First-principles data

- CaMoO4 (space group I4_1/a), (001) surface plane, 8.3 Å thick: DFT-LDA electron affinity 4.3 eV
- Sc3In2N5 (space group I4/mmm), (110) surface, 6.8 Å film: GGA-PBEsol surface formation energy 1.1 J m-2
- GeO (space group P4/nmm): r2SCAN+rVV10 orientationally averaged effective hole mass (harmonic average) 1.344 mₑ
- SnPt2Se6 (space group R-3), neutral tin antisite on the selenium site, 36-atom simulation cell: optB88-vdW mean density of states in a window of roughly ±0.4 eV centred on E_F 0.234 states/eV per atom
- BiSbTe2Se (space group R3m), freestanding sheet, layer count 2: HSE06@PBE calculated minimum direct band gap 0.741 eV
- WCoIr (space group Imma): vdW-DF-cx magnetic moment 0.3 μB per atom
- RuCuAl12 (space group Amm2), gallium-on-aluminum substitution (next to 9 Al and 2 Ru), substituted fraction x = 1/48: SevenNet-0 (machine-learned potential) substitution energy 0.2 eV
- Ti2Sn3S10 (space group C2/m): PBE+D3(BJ) orientationally averaged effective hole mass (harmonic average) 0.599 mₑ